Calculations on Ga on Al's site next to interstitial O in α-Al2O3 in R-3c (charge +1, spin 1/2, about C1 symmetry, nucleus: O with 3 Al at 1.87 to 2.01 Å and 1 Ga at 2.06 Å, 3.39 Å from the atom with the most spin) with PBEsol on HSE06 geometries yield an a_iso(¹⁷O) of -9.38 MHz, an anisotropic part b of the ¹⁷O hyperfine interaction (A∥ = a_iso + 2b) of -7.08 MHz, a nuclear quadrupole coupling constant of ¹⁷O of 2.42 MHz and an atomic spin population (Voronoi partitioning) of 0.043 electrons.
With r2SCAN on HSE06 geometries, we obtain for Tc on Ti's site in tetragonal SrTiO3 in I4/mcm (charge -1, spin 1, about C2h symmetry, nucleus: O with 2 Ti at 1.91 to 2.00 Å and 2 Sr at 2.65 to 2.71 Å, 4.42 Å from the atom with the most spin, mean of 4 alike) (remark: some of the distortion may be the host's own; in a test radical the isotropic part was over 25% off the all-electron value) an a_iso(¹⁷O) of -0.56 MHz and an anisotropic part b of the ¹⁷O hyperfine interaction (A∥ = a_iso + 2b) of -0.36 MHz.
Calculations on the (Al_Ge + Al_Ge) complex in rutile GeO2 (charge 0, spin 1, about Cs symmetry, nucleus: O with 1 Al at 1.98 Å and 2 Ge at 1.98 to 2.04 Å, 2.86 Å from the atom with the most spin) with HSE yield an a_iso(¹⁷O) of -27.4 MHz, an anisotropic part b of the ¹⁷O hyperfine interaction (A∥ = a_iso + 2b) of -62.4 MHz, a nuclear quadrupole coupling constant of ¹⁷O of -11.7 MHz, an asymmetry parameter of the electric-field-gradient (EFG) tensor of 0.31, an atomic spin population (Voronoi partitioning) of 0.818 electrons and a site-projected net spin of s character (PAW sphere) of 0.013 electrons.
With r2SCAN on HSE06 geometries, we obtain for the (Sn_Si + S_O) complex in alpha-quartz O2Si in No. 154 (charge +1, spin 1/2, about C1 symmetry, nucleus: O with 2 Si at 1.62 to 1.63 Å, 3.02 Å from the atom with the most spin) (remark: in a test radical the isotropic part was over 25% off the all-electron value) an a_iso(¹⁷O) of -18.9 MHz and an anisotropic part b of the ¹⁷O hyperfine interaction (A∥ = a_iso + 2b) of -6.72 MHz.
Calculations on Bi on Zn's site in wurtzite ZnO in P63mc (charge +2, spin 1/2, about C3v symmetry, nucleus: O with 3 Zn at 2.05 to 2.08 Å and 1 Bi at 2.10 Å, with the most spin, mean of 3 alike) with HSE yield an a_iso(¹⁷O) of -64.0 MHz, an anisotropic part b of the ¹⁷O hyperfine interaction (A∥ = a_iso + 2b) of -34.2 MHz, a nuclear quadrupole coupling constant of ¹⁷O of -4.36 MHz, an asymmetry parameter of the electric-field-gradient (EFG) tensor of 0.09, an atomic spin population (Voronoi partitioning) of 0.194 electrons and a site-projected net spin of s character (PAW sphere) of 0.009 electrons.
Calculations on the (Ge_La + Al_La) complex in hexagonal La2O3 in No. 164 (charge 0, spin 1/2, about C1 symmetry, nucleus: O with 5 La at 2.43 to 2.80 Å, 3.11 Å from the atom with the most spin, mean of 2 alike) with HSE (remark: this charge is never the stable one) yield an a_iso(¹⁷O) of -12.2 MHz, an anisotropic part b of the ¹⁷O hyperfine interaction (A∥ = a_iso + 2b) of -4.78 MHz, a nuclear quadrupole coupling constant of ¹⁷O of 1.10 MHz, an asymmetry parameter of the electric-field-gradient (EFG) tensor of 0.32, an atomic spin population (Voronoi partitioning) of 0.036 electrons and a site-projected net spin of s character (PAW sphere) of 0.002 electrons.
Calculations on the (Y_Hf + Si_Hf) complex in HfO2 in No. 29 (charge 0, spin 1/2, about C1 symmetry, nucleus: O with 3 Hf at 2.08 to 2.22 Å and 1 O at 2.19 Å, 2.19 Å from the atom with the most spin) with r2SCAN on HSE06 geometries (remark: a lower, rearranged state exists; the electron may be partly the host's own; in a test radical the isotropic part was over 25% off the all-electron value) yield an a_iso(¹⁷O) of -78.5 MHz and an anisotropic part b of the ¹⁷O hyperfine interaction (A∥ = a_iso + 2b) of -57.1 MHz.
Calculations on Ga on Hf's site next to Ta on Hf's site in HfZrO4 in Pc (polar orthorhombic phase, Hf and Zr in alternate (001) planes, charge +1, spin 1/2, about C1 symmetry, nucleus: O with 2 Hf at 2.03 to 2.23 Å and 1 Zr at 2.15 Å, 2.61 Å from the atom with the most spin) with HSE (remark: a lower, rearranged state exists) yield an a_iso(¹⁷O) of -15.0 MHz, an anisotropic part b of the ¹⁷O hyperfine interaction (A∥ = a_iso + 2b) of -13.5 MHz, a nuclear quadrupole coupling constant of ¹⁷O of 1.89 MHz, an asymmetry parameter of the electric-field-gradient (EFG) tensor of 0.69, an atomic spin population (Voronoi partitioning) of 0.076 electrons and a site-projected net spin of s character (PAW sphere) of 0.002 electrons.